Within HSE06, the (110) surface plane of La₂AuGe [Fm3̄m] (10.5 Å film) is found to have a calculated band gap of 0.00 eV.
The (111) surface of Mg6In2N [Fm-3m] (15.3 Å film) was studied in HSE06, where its calculated band gap equals 0.00 eV.
Within PBEsol+DMFT, the (101̄0) surface plane of Nb₂FeGa₃ [P6₃/mmc] (13.1 Å film) is found to have a calculated band gap of 0.00 eV.
Within rSCAN, Li2S [Pnma] is found to have a calculated band gap of 4.51 eV.
Within LDA, the (10-11) surface of Fe2Co3 [R-3m] (6.4 Å film) (remark: not the ground state) is found to have a calculated band gap of 0.00 eV.
Within PBEsol+DMFT, a sheet of ordered Hf₀.₇₅Ti₀.₂₅Te₂ [R3̄m] (1 layer) is found to have a calculated band gap of 0.00 eV.
Within rev-vdW-DF2, ordered Sn₀.₃₇₅Ge₀.₆₂₅Te [Cm] (remark: doubtful: the gap is so narrow that the bands may be crossed or inverted) is found to have a calculated band gap of 0.06 eV.
Within PBEsol, the (110) surface plane of MgTi₂Mo [P4/mmm] (6.8 Å film) is found to have a calculated band gap of 0.00 eV.
The (001) surface plane of Ta₂Ru [I4/mmm] (9.7 Å film) was studied in HSE06, where its calculated band gap equals 0.00 eV.
Within HSE06, AuSn2Sb [R-3m] is found to have a calculated band gap of 0.00 eV.
Within HSE06, PdFeOTe [P4/nmm] is found to have a calculated band gap of 0.00 eV.
The (10-10) surface of Cr2Al [P-3m1] (14.1 Å film) was studied in WC, where its calculated band gap equals 0.00 eV.
The (111) surface of RhIn2 [Fm-3m] (7.2 Å film) was studied in r2SCAN, where its calculated band gap equals 0.00 eV.
Within r2SCAN, the (100) surface plane of rutile chromium(IV) oxide [P4₂/mnm] (6.6 Å film) is found to have a calculated band gap of 0.00 eV.
Within HSE06, the (100) surface plane of Ba₂TaAs₃ [Cmcm] (6.4 Å film) is found to have a calculated band gap of 0.00 eV.
The (100) surface of MgCd2Hg2Te5 [Imm2] (9.2 Å film) was studied in HSE06, where its calculated band gap equals 1.83 eV.